| Compound | Symmetry | System | Theory | Remark | Surface formation energy [J m⁻²] |
|---|---|---|---|---|---|
| LiTl₂CoF₆(110) surface | Fm3̄m, #225 | - | r2SCAN | - | 0.27 |
| TlI2 | P21/c | (11-5) surface | r²SCAN+rVV10 | perhaps lowered by a distortion | 0.18 |